Computed values

[LC-ωPBE-D3(BJ)/SMD//B3LYP-D4] Si–H bond-breaking reaction of SiGe with HF in aqueous media (cluster model: SiH(GeH₃)(OH)–H), 3 additional explicit H₂O, etchant at 1 mol L⁻¹, associative reaction path (remark: this method missed its lab check; the change with temperature is unreliable): decadic logarithm of the Eyring–Polanyi rate per bond in s⁻¹ at 80 °C with etchant at 1 mol dm⁻³ = 1.1
[PBE0-D3(BJ)/SMD//B3LYP-D4] SiF₃-C₂H₅ cluster (modelling a low-k film, as deposited or after a plasma) undergoing Si-C bond cleavage by HF₂⁻ in water, 3 additional explicit H₂O, etchant at 1 mol L⁻¹, associative reaction path (remark: this method missed its lab check; the change with temperature is unreliable): decadic logarithm of the Eyring–Polanyi rate per bond in s⁻¹ at 80 °C with etchant at 1 mol dm⁻³ = -6.7
[ωB97M-V/C-PCM//B3LYP-D4] Ta–O bond cleavage in TaO(OH)₂-OTaO(OH)₂ (a cluster model of Ta₂O₅) by HCl in aqueous solution, 3 additional explicit water molecules, 1 M preassociated etchant, incoming ligand binds to the metal first (remark: this method missed its lab check; the change with temperature is unreliable; rough, as its top isn't a saddle; the metal has fewer neighbors than in many solids, so may react far more easily than its film; the metal may hold too few waters; ωB97M-V's barriers on metals are below measured ones; forms with a further bridge, which can be much lower, were left out): log10 of the Eyring rate constant per bond (s⁻¹) at 80 °C and 1 M preassociated etchant = -1.4
[PBE0-D3(BJ)/SMD//B3LYP-D4] the aqueous cleavage of the Al-O bond of Al(OH)2(H2O)-OAl(OH)2(H2O) (a cluster model of Al2O3) by H2O2 (keeping its O-O bond), 3 further explicit waters, etchant at 1 mol/L, a path on which the metal first binds the new group (remark: this method missed its lab check; the change with temperature is unreliable; the metal has fewer neighbors than in many solids, so may react far more easily than its film; the metal may hold too few waters; ωB97M-V's barriers on metals are below measured ones; forms with a further bridge, which can be much lower, were left out): decadic logarithm of the Eyring–Polanyi rate per bond in s⁻¹ at 80 °C with etchant at 1 mol dm⁻³ = 5.1